At the DFT (r2SCAN) level, NaNbO$_{3}$ in Im$\bar{3}$ shows a magnetic moment of 0.00 μB per atom.
At the DFT (r2SCAN) level, V$_{2}$Be$_{2}$SiB in Cmcm shows a calculated E$_{gap}$ of 0.00 eV.
At the DFT (r2SCAN) level, Mg2TiO4 in P4122 shows a volume of 10.7 Å³/atom.
At the a test of r2SCAN+U's magnetic order (no splitting calculated) level, PbCrO3 in Pnma shows a mean altermagnetic spin-splitting energy calculated with the HSE06 hybrid functional of 0.000 eV.
According to r2SCAN+U, GaMoO$_{3}$ in R3c has a volume of 11.0 Å³/atom.
At the DFT (r2SCAN) level, Be(BF4)2 in I-42d shows a volume of 15.0 Å³/atom.
At the vdW-DF-cx level, HfGeTe4 in Cmc21 shows a formation energy per atom of -0.46 eV atom⁻¹.
At the r2SCAN+rVV10 with independent particles and HSE06's gap, at long wavelengths level, Cs4Sn3I2Br10 in C2/m (gap: HSE06, wavelength: 1550, thickness: 500) shows a static refractive index in the independent-particle approximation of 2.83 and a static birefringence Δn (IPA) of 0.411.
According to PET-MAD corrected by r2SCAN, by classical dynamics at 300 K, Ba$_{2}$SrTi$_{3}$O$_{9}$ in Cmm2 has an α$_{L}$(300 K) from MD with a DFT-corrected MLIP of 5.2 10⁻⁶/K.
At the DFT (r2SCAN) level, A-site-ordered perovskite CaMn$_{3}$V$_{4}$O$_{12}$ shows a volume of 10.0 Å³/atom.
According to DFT (r2SCAN), Ca$_{4}$U$_{2}$O$_{9}$ in P$\bar{3}$c1 has a volume of 14.9 Å³/atom.
At the BEEF-vdW against the same mixture level, CuFe$_{4}$S$_{4}$ in Pmm2 (compare: mixture) shows a BEEF-vdW energy relative to the mixture of competing phases of 96 meV/atom.
According to HSE06, on r2SCAN+rVV10's cells, Sr$_{4}$SiI$_{4}$ in C2/m has a HSE06 band gap pressure coefficient of -172 meV per GPa and a HSE06 band gap volume deformation potential of 3.02 eV.
At the DFT (r2SCAN) level, AgCoCrS$_{3}$ in R3m shows a calculated E$_{gap}$ of 0.72 eV.
At the DFT (r2SCAN) level, ZrZnGe in P4/nmm (NSP calculation) shows a mass density of 7.39 g cm⁻³, a cohesive energy of 4.23 eV atom⁻¹ and a total density of states (TDOS) at E$_{F}$ of 0.32 per eV per atom.
According to DFT (r2SCAN), SrGe$_{2}$ in I4$_{1}$/amd has a magnetic moment of 0.00 μB per atom.